Crystal; Space group; System; Theory; Result
Cs3NbO4; I-42m; -; DFT (r2SCAN); ΔHf -2.33 eV atom⁻¹
ThNi₃Zn₂; P6/mmm, #191; element: Zn; PBEsol, harmonic; "lowest Γ-point optical phonon frequency (PBEsol, negative if imaginary) -52 1/cm; ω_max(Γ) (PBEsol, no NAC) 303 1/cm; PBEsol frequency of the softest cell-doubling mode (negative values denote imaginary modes) -30 1/cm; most negative phonon frequency (PBEsol, 0 if no imaginary modes) -52 1/cm; PBEsol highest phonon frequency ω_max 316 1/cm"
CsRh₂As₂; I4/mmm, #139; -; DFT (r2SCAN); "phonon-limited resistivity at 300 K along the most conductive direction (r2SCAN) 16.22 micro-ohm cm; ratio of the largest to the smallest principal resistivity calculated with r2SCAN 8.68; phonon-limited electrical resistivity at 77 K from the Ziman formula 3.72 micro-ohm cm; temperature coefficient of the phonon-limited resistivity at 300 K in r2SCAN 0.36 % per K; Drude relaxation time at 300 K (r2SCAN) 19.8 fs; Drude plasma frequency calculated with r2SCAN 3.27 eV"
La₂LuSn; P4/mmm, #123; -; DFT (r2SCAN); ΔHf -0.47 eV atom⁻¹